Calculated properties

Within HSE06, trigonal Cs3BaSr2Br9 (P-3m1) is found to have a calculated smallest valence-to-conduction band separation at the same k-point of 5.42 eV, a calculated band gap with SOC of 5.22 eV and a calculated direct gap Eg,dir with spin-orbit coupling included of 5.31 eV.
monoclinic BaWN3 (C2/m) was studied in HSE06, where its calculated smallest valence-to-conduction band separation at the same k-point equals 2.10 eV, its calculated band gap with SOC equals 2.02 eV and its calculated direct gap Eg,dir with spin-orbit coupling included equals 2.07 eV.
monoclinic Sr2LuIrO6 (P2_1/c) was studied in HSE06, where its calculated smallest valence-to-conduction band separation at the same k-point equals 1.15 eV.
Within HSE06, monoclinic CuCdGaS3 (Cm) is found to have a calculated smallest valence-to-conduction band separation at the same k-point of 1.42 eV and a calculated band gap with SOC of 1.41 eV.
Within HSE06, cubic LiCaIrH6 (F-43m) is found to have a calculated smallest valence-to-conduction band separation at the same k-point of 4.90 eV, a calculated band gap with SOC of 4.55 eV and a calculated direct gap Eg,dir with spin-orbit coupling included of 4.61 eV.
Within HSE06, orthorhombic NbOF3 (Immm) is found to have a calculated smallest valence-to-conduction band separation at the same k-point of 3.83 eV and a calculated band gap with SOC of 3.82 eV.
Within HSE06, tetragonal Cs2CdF5 (P4/mmm) is found to have a calculated smallest valence-to-conduction band separation at the same k-point of 0.76 eV.
Within HSE06, triclinic C13H15FO2 (P-1) is found to have a calculated smallest valence-to-conduction band separation at the same k-point of 5.59 eV and a calculated band gap with SOC of 5.53 eV.